First-principles data

schiavinatoite (BNbO4), neutral niobium vacancy (V_Nb), 36-atom cell, from the pure elements by LDA (remark: doubtful: it includes the strain energy of another functional's geometry) => formation energy E_f 18.13 eV
WSeS (tungsten sulfoselenide) (C2/m), neutral sulfur-on-selenium antisite defect (S_Se) (site 1 of 2), 24-atom cell, from the pure elements by LDA (remark: doubtful: it includes the strain energy of another functional's geometry) => formation energy E_f -0.80 eV
hcp lithium, neutral lithium interstitial (Li_i), 48-atom cell, from the pure elements by LDA (remark: doubtful: it includes the strain energy of another functional's geometry) => formation energy E_f 0.61 eV
O5 Sb1 Ta1 (C2/m), neutral tantalum vacancy (V_Ta), 28-atom cell, from the pure elements by PBE => formation energy E_f 16.76 eV
LiBO2 (lithium metaborate) (P21/c), neutral lithium vacancy (V_Li), 32-atom cell, from the pure elements by r2SCAN+rVV10 (remark: doubtful: it includes the strain energy of another functional's geometry) => formation energy E_f 5.86 eV
Pt2 S1 Se2 Te1 (P3m1), neutral platinum vacancy (V_Pt) (next to 6 Se), 24-atom cell, from the pure elements by optB88-vdW => formation energy E_f 2.71 eV
scheelite zirconium germanate, neutral germanium vacancy (V_Ge), 24-atom cell, from the pure elements by MACE-MPA-0+D3(BJ) (machine-learned potential) => formation energy E_f 10.75 eV
Ta2V3Mn (R-3m), neutral V vacancy, 24-atom cell, from the pure elements by PET-OMat-S (machine-learned potential) => formation energy E_f 2.99 eV
Al1 Ga2 N2 P1 (Cm), neutral nitrogen vacancy (V_N) (site 4 of 4), 24-atom cell, from the pure elements by LDA (remark: doubtful: it includes the strain energy of another functional's geometry) => formation energy E_f 3.33 eV
body-centered cubic silver phosphate, neutral phosphorus vacancy (V_P), 32-atom cell, from the pure elements by revPBE+D3(BJ) (remark: doubtful: it includes the strain energy of another functional's geometry) => formation energy E_f 12.13 eV
Ba1 Mg2 Si3 Zn2 (P-4m2), neutral silicon vacancy (V_Si) (5-fold site), 32-atom cell, from the pure elements by PET-OMat-S (machine-learned potential) => formation energy E_f 1.05 eV
Mo3 Te8 W1 (P-6m2), neutral tellurium vacancy (V_Te) (site 2 of 4), 36-atom cell, from the pure elements by rVV10 => formation energy E_f 2.09 eV
Zn4Te2SeS (P-42m), neutral Te-on-S antisite, 32-atom cell, from the pure elements by PBEsol => formation energy E_f 0.64 eV
Al1 As2 Ga2 P1 (I-4m2), neutral gallium vacancy (V_Ga), under +2% of biaxial strain in the (001) plane (on the ordered crystal's own axes), 30-atom cell, from the pure elements by PET-OMat-S (machine-learned potential) => formation energy E_f 3.80 eV
Al4 As5 Ga4 P3 (Pm), neutral aluminum-on-arsenic antisite defect (Al_As) (site 1 of 5), 32-atom cell, from the pure elements by LDA (remark: doubtful: it includes the strain energy of another functional's geometry) => formation energy E_f 3.07 eV
Ge1 Mn1 Sc2 Te5 (P3m1), neutral manganese vacancy (V_Mn), 36-atom cell, from the pure elements by rev-vdW-DF2 => formation energy E_f -0.25 eV
Al8 Mo1 Ti3 (Imm2), neutral aluminum vacancy (V_Al) (site 4 of 8), 24-atom cell, from the pure elements by LDA (remark: doubtful: it includes the strain energy of another functional's geometry) => formation energy E_f 2.40 eV
La2C3 (I-43d), neutral C interstitial, 40-atom cell, La-rich by r2SCAN+D3(BJ) => formation energy E_f 3.10 eV
Hf2 N1 P1 (R-3m), neutral hafnium vacancy (V_Hf), 28-atom cell, from the pure elements by MACE-MPA-0 (machine-learned potential) => formation energy E_f 2.45 eV
N5 Nb3 Ta2 (P-6m2), neutral niobium vacancy (V_Nb) (site 2 of 2), 40-atom cell, from the pure elements by r²SCAN => formation energy E_f 3.96 eV
Mg2Zn3SeTe4 (Cm), neutral Mg vacancy (next to 4 Te), 30-atom cell, from the pure elements by PBE+D3(BJ) (remark: doubtful: it includes the strain energy of another functional's geometry) => formation energy E_f 3.51 eV
Mg3 O4 Zn1 (P4/mmm), neutral oxygen vacancy (V_O) (site 3 of 3), under +1.6% of biaxial strain in the (001) plane, 32-atom cell, from the pure elements by LAK (remark: doubtful: it includes the strain energy of another functional's geometry) => formation energy E_f 6.11 eV
Ge4 S1 Se2 Te1 (R3m), neutral selenium-on-germanium antisite defect (Se_Ge) (site 2 of 4), 32-atom cell, from the pure elements by optB88-vdW (remark: doubtful: it includes the strain energy of another functional's geometry) => formation energy E_f 1.40 eV
Cu1 Ge1 In1 Se4 (I-4), neutral indium vacancy (V_In), 35-atom cell, from the pure elements by r²SCAN => formation energy E_f 3.55 eV
C1 Ge3 Si3 Sn1 (R3m), neutral germanium vacancy (V_Ge) (site 1 of 3), 32-atom cell, from the pure elements by PBEsol (remark: doubtful: it includes the strain energy of another functional's geometry) => formation energy E_f 2.83 eV
Si4 Ta1 Ti3 (Pmmm), neutral titanium-on-tantalum antisite defect (Ti_Ta), 32-atom cell, from the pure elements by PBE (remark: doubtful: it includes the strain energy of another functional's geometry) => formation energy E_f -0.68 eV
Ga2 Se1 Te1 (P63mc), neutral tellurium-on-selenium antisite defect (Te_Se), 72-atom cell, from the pure elements by r2SCAN+D3(BJ)-ATM (remark: doubtful: it includes the strain energy of another functional's geometry) => formation energy E_f 0.43 eV
WSeTe (P-6m2), neutral Te vacancy, 24-atom cell, from the pure elements by r2SCAN+rVV10 (remark: doubtful: it includes the strain energy of another functional's geometry) => formation energy E_f 2.21 eV
In1 N2 Y1 (R-3m), neutral nitrogen vacancy (V_N), 28-atom cell, from the pure elements by PBEsol => formation energy E_f 3.01 eV
Mo1 Nb2 S8 W1 (Pmm2), neutral molybdenum-on-sulfur antisite defect (Mo_S) (site 2 of 4), 24-atom cell, from the pure elements by r2SCAN+rVV10 => formation energy E_f 3.95 eV
GaAlN2 (Cm), neutral N vacancy (site 4 of 6), 36-atom cell, from the pure elements by r2SCAN+D3(BJ)-ATM (remark: doubtful: it includes the strain energy of another functional's geometry) => formation energy E_f 6.61 eV
Ge3 Si7 (Cm), neutral silicon vacancy (V_Si) (site 3 of 7), 30-atom cell, Si-rich by PBE => formation energy E_f 3.41 eV